Crystal  System  Theory  Remark  Ground-state Bader charge of Ru [e]  Bader charge of Ru with the core hole (hole charge included) [e]
Ru(0001), with a quarter layer of O in hcp hollows (2×2)  surface Ru atom (bonded to O and 9 Ru, and to 2 C and W of the adsorbate; 0.9 Å below the adsorbate-free surface's top heavy atom; one of 3 alike) beside intact adsorbed W(CO)6, coverage 0.99 per nm²  r²SCAN on r²SCAN+rVV10 geometries  at best metastable, as a reacted form is lower  0.33  0.01